{"compound": "CaO6PbTi2", "space_group": "Pmm2, orthorhombic", "method": "PBE", "remark": "without LO-TO splitting", "highest-frequency Γ mode without LO–TO splitting [cm-1]": 757}
{"compound": "B1 germanium carbide", "method": "TPSS", "near-Fermi-level density of states (DOS, window half-width ≈ 0.2 eV) [states/eV per atom]": 0.392, "average electron speed at the Fermi level [10⁵ m/s]": 6.976}
{"compound": "GeSiO4", "space_group": "Cmmm", "system": "+3% shear strain between [010] and [100]", "method": "rSCAN", "calculated direct gap Eg,dir [eV]": 3.385}
{"compound": "LiMg2Hg", "space_group": "Fm-3m", "method": "PBE", "lattice parameter a [Å]": 6.794, "ρ [g cm⁻³]": 5.424, "average nearest-neighbour interatomic distance [Å]": 2.942}
{"compound": "AsO7SbSi", "space_group": "P63, hexagonal", "method": "PBE", "lattice parameter a [Å]": 5.023, "unit-cell edge length c [Å]": 13.17, "ρ [g cm⁻³]": 3.888, "average nearest-neighbour interatomic distance [Å]": 1.764, "smallest first-neighbour distance of silicon [Å]": 1.782, "longest Si–neighbour distance in the first coordination sphere [Å]": 1.821}
{"compound": "Cu2TlTe2", "space_group": "I4/mmm", "method": "PBEsol", "cell volume per atom [Å3/atom]": 23.5}
{"compound": "tin disulfide (SnS2)", "system": "nanosheet", "method": "r2SCAN", "electron affinity [eV]": 5.15}
{"compound": "CoCu", "space_group": "Fd-3m, cubic", "method": "PET-OMat-S (machine-learned potential)", "E_form [eV per atom]": 0.13}
{"compound": "O9Pb3Ti2Zr", "space_group": "Pm, monoclinic", "method": "PBEsol", "cell volume per atom [Å3/atom]": 13.2}
{"compound": "L12 Cu3Pt", "method": "PBE", "cell volume per atom [Å3/atom]": 13.0}
{"compound": "NbS3Se3W2", "system": "nanosheet", "method": "PBE", "near-Fermi-level density of states (DOS, window half-width ≈ 0.2 eV) [states/eV per atom]": 0.396}
{"compound": "BAs", "space_group": "P-6m2", "method": "LDA", "remark": "doubtful", "direction-averaged hole mass mh (harmonic mean) [m₀]": 0.277}